DFT results

- osmium hexafluoride (OsF$_{6}$) [R$\bar{3}$]: SCAN+rVV10 DOS near E$_{F}$ (about ±0.2 eV) 0.726 states/eV per atom, spin polarisation near the Fermi level 100 %, highest spin moment of any atom 1.450 Bohr magnetons
- Zr$_{5}$NiZn$_{4}$ [P4/mmm]: DFT (LDA) (remark: doubtful: the average over energy may be far from the value at the Fermi level itself, and can even change the other way) DOS near E$_{F}$ (about ±0.2 eV) 0.775 states/eV per atom
- Pd$_{2}$Se [P6$_{3}$/mmc]: DFT (LDA) DOS near E$_{F}$ (about ±0.2 eV) 0.571 states/eV per atom
- SrNiCuSi [P63mc], +0.8% uniaxial strain along [11-20]: DFT-r2SCAN DOS near E$_{F}$ (about ±0.2 eV) 0.412 states/eV per atom, energy difference ΔE with respect to the unstrained lattice 0.468 meV atom⁻¹, uniaxial normal stress (compression negative) 1.139 GPa
- antiperovskite Sc$_{3}$InN [Pm$\bar{3}$m], at 3 GPa: LAK DOS near E$_{F}$ (about ±0.2 eV) 0.493 states/eV per atom
- Sc$_{4}$Ag$_{2}$MgAl [R$\bar{3}$m]: DFT-HSE06 DOS near E$_{F}$ (about ±0.2 eV) 0.468 states/eV per atom
- Hf$_{2}$RuGe [P2$_{1}$/m]: AM05 DOS near E$_{F}$ (about ±0.2 eV) 0.412 states/eV per atom
- Ru$_{3}$Ir$_{2}$Co$_{2}$ [R$\bar{3}$m]: DFT-r2SCAN DOS near E$_{F}$ (about ±0.2 eV) 1.066 states/eV per atom, spin polarisation near the Fermi level -18.67 %, highest spin moment of any atom 1.863 Bohr magnetons